Simulation summary

compound, case, functional, remark, core-level Mg 2p3/2 binding-energy shift (relative to the substrate's own line) [eV]
clean MgO(100) surface, "surface Mg atom (bonded to 5 O, and to C of the adsorbate; level with the adsorbate-free surface's top heavy atom) beside intact adsorbed hexafluoroacetylacetone (enol), coverage 0.71 per nm²", PBEsol ΔSCF on r²SCAN+rVV10 geometries, "its lab check passed, but had no case like this; at best metastable, as a reacted form is lower; a bond of the surface opens", 0.51